Computed values

Task: estimate the DD-r2SCAN result for Pd in an interstitial position in cuprite Cu2O (in the most stable geometry along its diffusion pathway) (remark: a rival form or path lies close; not checked against measurements).
Answer: defect relaxation volume for q = 0 9.3 Å³